Simulation summary

tetragonal ZrAgCu2LiSe4 (P-42m, No. 111) | HSE06 hybrid DFT | ρ_calc 5.084 g/cc | mean nearest-neighbour distance 2.541 Å | lattice parameter a 5.861 Å | lattice parameter c 6.171 Å | mean bond length at the Ag site for 4-fold coordination 2.704 Å | mean bond length at the Cu site for 4-fold coordination 2.498 Å
monoclinic Rh10SiGe5 (Pm, No. 6) | r2SCAN meta-GGA | ρ_calc 10.49 g/cc | mean nearest-neighbour distance 2.412 Å | lattice parameter a 5.470 Å | lattice constant b 3.926 Å | lattice parameter c 10.47 Å | conventional unit-cell parameter β 90.03 degrees
orthorhombic ZnMgSiO4 (Imma, No. 74) | r2SCAN meta-GGA | ρ_calc 4.398 g/cc | mean nearest-neighbour distance 1.849 Å | lattice parameter a 5.625 Å | lattice constant b 5.755 Å | lattice parameter c 8.480 Å | mean bond length at the Si site for 6-fold coordination 1.829 Å
Fe3PbGe2 (P6/mmm) | DFT (PBEsol) | ρ_calc 9.608 g/cc | mean nearest-neighbour distance 2.467 Å | lattice parameter a 5.188 Å | lattice parameter c 3.856 Å | mean bond length at the Ge site for 6-fold coordination 2.441 Å | mean bond length at the Pb site for 6-fold coordination 2.594 Å